KBaScMoO6 (F-43m) by r²SCAN => bulk modulus B 157 GPa
Ta2CoRu (Fm-3m) by r²SCAN => bulk modulus B 239 GPa
Na4TeO5 (P-1) by r2SCAN+rVV10 => bulk modulus B 70 GPa
Na4UO5 (I4/m) by r²SCAN => bulk modulus B 58 GPa